Calculated properties

O<sub>3</sub> on unpassivated, bare Ru(0001), coverage 0.99 per nm², reacted: split into 3 × O (on Ru), 2 O-O bonds opened / rev-vdW-DF2 / shortest bond from adsorbate O to surface Ru 1.97 Å
CF<sub>3</sub>COOH on an initially clean (110) surface of RuO<sub>2</sub>, not dissociated, surface concentration 0.85E14 cm-2 / r2SCAN+rVV10 (remark: the slab's magnetism is unchecked; the slab's magnetism is probably much exaggerated; at best metastable, as a reacted form is lower in r2SCAN+rVV10) / shortest bond from adsorbate O to surface Ru 2.12 Å / shortest hydrogen bond (O-H···O, from the adsorbate's H to the acceptor) 1.73 Å / largest change in C-O bond length on adsorption -0.042 Å / largest change in O-H bond length on adsorption 0.032 Å / largest change in C-F bond length on adsorption -0.006 Å